Calculated properties

compound & symmetry & system & theory & remark & result \\
\hline
CHCHCHCCHC(a) → CCHCHCCHC(a) + H(a) on the Rh(111) facet & - & - & r2SCAN+rVV10//rev-vdW-DF2 & the same calculation in rev-vdW-DF2 missed its lab check; the slab's lower magnetic state isn't used & intrinsic activation energy of the surface step, from the adsorbed reactant 0.31 eV \\
Si$_{40}$O$_{70}$ model of amorphous SiOₓ with x = 1.75 & - & reaction Si-O + NH3 → Si-NH2 + H-O of one molecule with one Si-O bond, transition state of the reaction at one 1.63 Å bond chosen for a low-energy saddle point, where the Si under attack has 4 O neighbours and the leaving O has 2 Si, its other bond lying at 140° to this one & r2SCAN+rVV10 & the glass is a bond-switching model & wavenumber of the imaginary mode with the remaining glass immobilised 508 1/cm; Si–O distance (attacked atom to leaving atom) 2.35 Å; interatomic distance from the attacked Si center to the N of the reacting molecule 1.80 Å; distance d(N–H) between the molecule's N and the H being transferred 1.18 Å; distance between the leaving O and the transferred H 1.31 Å \\
precursor complex in the gas-phase ligand metathesis of RhCl₃ with AlI₃ giving RhCl₂I and AlClI₂ & - & S = 0 & ωB97X-D3(BJ) & - & r(Rh–Cl) of the scissile bond 2.19 Å; bond order (Mayer) of the Rh–Cl bond broken on going from reactants to products 0.90; r(Al–I) of the scissile bond 2.45 Å; bond order (Mayer) of the Al–I bond broken on going from reactants to products 1.21; Rh-I bond distance (bond that forms during the reaction) 4.30 Å; Mayer bond order (MBO) of the Rh–I bond created during the reaction 0.00 \\
wurtzite GaN co-doped with Ca (16.7% of cation sites) and Ti (16.7% of cation sites) & - & (0001) film, -2% epitaxial strain, one Ga$_{32}$Ca$_8$Ti$_8$N$_{48}$ SQS supercell & DFT (LDA) & not checked against measurements & piezoelectrically stiffened longitudinal sound velocity along the c axis 7.34 km/s \\
ZrO$_2$($\bar{1}$11) (monoclinic, hydroxylated, bridging OH at 4.5 nm⁻²) & - & O atom (in C2H3O2; bonded to C; accepting 2 H bonds from O) of reacted acetic acid (split into C2H3O2 (on Zr) and H (on O)), coverage 0.75 × 10¹⁴ cm⁻² & r2SCAN+rVV10 & other products may be lower & O–C bond length 1.25 Å; length of the shortest hydrogen bond accepted from O (H to acceptor) 1.66 Å; z coordinate relative to the highest non-hydrogen atom of the slab without adsorbate 1.4 Å \\
AlN(0001) with three NH$_2$ and one NH$_3$ per four surface Al atoms & - & reaction N-H* + RuO4 → N-RuO3(OH)*, surface cell area 1.00 nm² & r2SCAN+rVV10 & not checked against measurements; the polar slab has an unscreened field & reaction energy before product desorption, relative to the separated reactants 0.93 eV \\
amorphous 5:1:3 indium-gallium-zinc oxide & - & O atom (bonded to 3 In and 1 Zn at 1.98 to 2.46 Å), pristine, quenched model 4 & DFT-r2SCAN & such values missed their lab check; a learned potential made the glass; the sign means little, as η is near 1 & ¹⁷O quadrupolar coupling constant C_Q -2.86 MHz; electric field gradient asymmetry parameter 0.99 \\
isolated neutral Ga–Hg atom pair & - & screened-to-unscreened ratio of the internuclear potential, for the lowest state found & scalar-relativistic r2SCAN & not checked against measurements & screening function Φ(R = 0.35 Å) 0.0842; screening function Φ(R = 0.4 Å) 0.0660; screening function Φ(R = 0.45 Å) 0.0525; screening function Φ(R = 0.5 Å) 0.0419; screening function Φ(R = 0.6 Å) 0.0264; screening function Φ(R = 0.7 Å) 0.0173 \\
amorphous InGaZnO4 & - & Ga atom (neighbours O at 1.81, 1.83, 1.86 and 1.90 Å; nearest metal Zn at 2.93 Å; 3.64 Å from the defect) at interstitial H (charge +1; as a hydroxyl; nearest metals In at 2.6 Å, In at 2.7 Å, Ga at 3.0 Å, Ga at 3.0 Å and Zn at 3.4 Å) & LAK ΔSCF on r2SCAN geometries & not checked against measurements; a learned potential made the glass; without the cell's charged background, about 0.2 eV higher per unit of positive charge & Ga 2p core-level binding energy shift relative to the Ga average in the defect-free film -0.11 eV \\
reaction CH$_2$CH* → CH$_2$* + CH* on Al-terminated γ-TiAl(110) & - & - & rev-vdW-DF2 & not checked against measurements & ΔE of reaction with adsorbates at infinite separation -0.70 eV \\
C & Fd$\bar{3}$m & $\mathrm{O_{C}}$ center & DFT-HSE06 & - & upper limit of the stable charge-state range 2 e \\
reaction Al(EtCp)Cl2* → Al(EtCp)Cl* + Cl* on Al/Ir-terminated IrAl(110) & - & - & rev-vdW-DF2 & this method missed its lab check & intrinsic activation energy of the surface step, from the adsorbed reactant 0.43 eV; transition-state level on the energy profile, with the gas-phase reactant as zero -2.75 eV \\
intermediate in the aqueous oxidation of the Si-Si bond of SiH2(OH)-SiH3 (a cluster model of silicon) by HO2⁻ & - & 3 further explicit waters, etchant at 1 mol/L, multistep oxidation; at this point: adduct & ωB97M-V/SMD//B3LYP-D4 & - & bond order (Wiberg) of the Si–Si linkage to the departing fragment 0.94; IAO atomic charge at the Si centre 0.87 e; net atomic charge of the leaving Si from IAO population analysis 0.31 e \\
model SiOCH: methylated a-SiO$_2$, 2.8 Si-CH$_3$ nm⁻², 1.4 OH nm⁻² & - & (2,4-dimethylpentadienyl)(ethylcyclopentadienyl)ruthenium adsorbed on a full inhibitor layer of (dimethylamino)trimethylsilane (bound by SiMe3(NMe2) + H* → SiC3H9* + C2H7N; 0.7 per nm²), surface cell area 1.45 nm² & rev-vdW-DF2//r2SCAN+rVV10 & not checked against measurements; one patch of a glass that a learned potential made; the slab may have a lower form & adsorption energy of the intact molecule, negative when bound -0.62 eV \\
bare monoclinic HfO2(-111) & - & reaction AlMe3 → AlMe2* + Me* (dissociative adsorption), 1.31 nm² cell & r2SCAN+rVV10 & charges from the smooth valence density & Bader charge Q$_B$ (reacting O, TS) -1.41 e; Bader charge Q$_B$ (reacting Hf, TS) 2.62 e; Bader charge Q$_B$ (reacting Al, TS) 2.38 e; Bader charge Q$_B$ (reacting C, TS) -0.55 e \\
ABC-type thermal ALD of Mo on Mo(321) (A = MoCp(CO)2(NO), B = O$_3$, C = H$_2$) & - & doses: 10 Pa for 2 s then 100 Pa for 10 s then 100 Pa for 10 s, with 5 s purges & a mean-field microkinetic model on r2SCAN+rVV10//rev-vdW-DF2 (worse than guessing on published processes) & this model missed its lab check; every site acts as a step edge in the model; the model has no sink for the precursor's carbon, so any that stays limits growth; saturation is unsure, as dense layers rebuild the surface; self-limited growth, with solid MoO2 favoured & net areal density of Mo atoms added per cycle at 300 °C 3.4 atoms/nm² \\
gadolinium-doped ZrO$_2$, monoclinic P21/c polymorph, 18.8% cation-site substitution, 4.69% of O sites vacant as compensation & - & no applied stress, one SQS realization with cell contents Zr$_{26}$Gd$_6$O$_{61}$ & DFT-PBEsol & not checked against measurements & ε$_∞$ (mean) 5.06 \\
gas-phase reaction InEt3 + H2S → InEt2(SH) + C2H6 & - & - & PBE0-D3(BJ) & not checked against measurements & ΔrH(298 K) -141.1 kJ/mol; reaction entropy ΔS$_r$ (298 K, 1 bar) -11 J/(mol K) \\
SiO$_2$/Si(001) (model 3) & - & Si dangling bond (backed by three Si, a centre of the Pb family) with B in place of the Si near the interface, distance from interface 1 into the Si: 0.9 Å & DFT-r2SCAN & one site in one model; one charge is only metastable; the same calculation in HSE06 missed its lab check & E$_t$ − E$_v$ (0/-1), Si 0.79 eV \\
wurtzite Al0.67Sc0.33N with La on 8.33% of the cation sites & - & (0001) film at -1% biaxial strain, one quasi-random Al28Sc16La4N48 cell, single domain & DFT (LDA) & not checked against measurements & elastic constant C$_{11}$ 256 GPa; elastic constant C$_{12}$ 147 GPa; elastic constant C$_{13}$ 127 GPa; elastic constant C$_{33}$ 218 GPa; elastic constant C$_{44}$ 73 GPa \\
the reaction Mo(Cp)* → Mo(cyclo[CCHCHCHCH])* + H* on Si-terminated Mo3Si(110) & - & - & optB88-vdW//rev-vdW-DF2 & the same calculation in rev-vdW-DF2 missed its lab check & intrinsic activation energy of the surface step, from the adsorbed reactant 1.70 eV \\
tetragonal (P42/nmc) Hf0.5Zr0.5O2 with Ge on 25% of the cation sites & - & stress-free, one quasi-random Hf12Zr12Ge8O64 cell & HSE06 on r2SCAN+rVV10 geometries & not checked against measurements; the tetragonal cell is distorted, and is tetragonal only on average & computed band-gap energy (counting any defect levels) 5.3 eV \\
β-Ga$_2$O$_3$ & C2/m & $\mathrm{V_{Ga}}$ center, gallium site having 4 oxygen neighbours, mean distance 1.84 Å, excess of spin-up over spin-down worth 2 μB at charge -1 and 1 μB at charge -2, charge -1 relaxed to a metastable form & HISS + one-dimensional multiphonon theory with HSE06 coupling & one charge is never the lowest (negative U); from an extrapolated curve; such values missed their lab check badly, and real capture can be far faster & electron capture cross section by direct multiphonon emission at 300 K for the defect in charge state -1 3.6e-22 cm² \\
the gas-phase dissociation GaFBr2⁻ → GaFBr⁻ + Br & - & - & ωB97M-V//ωB97X-D3(BJ) & not checked against measurements & dissociation energy at 0 K 2.31 eV \\
TS for the gas-phase reaction of MoOCl$_4$ with cyclo[OSiH$_2$OSiH$_2$OSiH$_2$OSiH$_2$] to give MoO(OSiH$_2$OSiH$_2$OSiH$_2$OSiH$_2$Cl)Cl$_3$ & - & singlet path; second reactant: a molecular model of a siloxane ring of four Si; surface modeled: silica & ωB97X-D3(BJ) & - & Mo-Cl distance (breaking bond) 2.63 Å; Mayer bond index of the breaking Mo···Cl bond 0.53; Si-O distance (breaking bond) 1.95 Å; Mayer bond index of the breaking Si···O bond 0.51; r(Mo–O) for the bond being formed 1.99 Å; Mayer bond order of the forming Mo-O bond 0.56 \\
one K atom on suspended single-layer 1H-MoS$_2$ with a vacancy cluster of one Mo plus three nearest-neighbour S atoms, cut from the top face & - & - & RPBE on r2SCAN+rVV10 geometries & not checked against measurements & ΔE‡ for downward passage through the sheet, relative to the landing site on the upper face 3.57 eV; penetration barrier from below, relative to the landing site 3.56 eV \\
an isolated pair of neutral Ne and Cr atoms & - & lowest electronic state found, relative to the separate atoms & scalar-relativistic ωB97M-V & not checked against measurements & interaction energy ΔE$_{int}$ at 0.9 Å 70.75 eV; interaction energy ΔE$_{int}$ at 1 Å 47.31 eV; interaction energy ΔE$_{int}$ at 1.1 Å 30.19 eV; interaction energy ΔE$_{int}$ at 1.2 Å 18.99 eV; interaction energy ΔE$_{int}$ at 1.3 Å 11.90 eV; interaction energy ΔE$_{int}$ at 1.4 Å 7.498 eV \\
dissociation of adsorbed cyclo[CH$_2$CH$_2$CH$_2$CHCH] into cyclo[CH$_2$CH$_2$CHCHCH]* and H* on Al/Sc-terminated Al$_3$Sc(111) & - & - & rev-vdW-DF2 & not checked against measurements & ΔE of reaction with adsorbates at infinite separation 0.16 eV \\
perovskite SrTiO3 with 2 interstitial H and 1 Sr vacancy in 4 formula units & - & lowest arrangement found, stress-free, space group Cm, pseudocubic axes a ≤ b ≤ c & DFT (LDA) & not checked against measurements & lattice constant a 3.822 Å; unit-cell edge length b 3.835 Å; lattice parameter c 3.909 Å; cell volume per formula unit 57.30 Å3; average cation–anion–cation bond angle between linked octahedra 161.8 ° \\
rock-salt HfC & Fm$\bar{3}$m & cell and coordinates from the r²SCAN meta-GGA & DFT-HSE06 & - & ρ₀ × λ, isotropic constant electron mean free path 29.1 ×10⁻¹⁶ Ω m² \\
IrO$_2$H → Ir(O)H + O (gas phase) & - & - & PBE0-D3(BJ)//ωB97X-D3(BJ) & not checked against measurements & BDE at 0 K 5.69 eV \\
the aqueous cleavage of the Si-Ge bond of Si(OSiH3)2(GeH3)-GeH3 (a cluster model of SiGe under its native oxide) by F⁻ & - & 3 further explicit waters, etchant at 1 mol/L, associative path & ωB97M-V/C-PCM//B3LYP-D4 & this method missed its lab check; rough, as its top isn't a saddle; ωB97M-V's barriers for Ge and SiGe are far above those from measured etch rates & largest free energy barrier at 25 °C measured from the reactants or any preceding minimum 50.3 kJ/mol; lg(k/s⁻¹) per bond from Eyring theory at 25 °C and c(etchant) = 1 mol/L 4.0 \\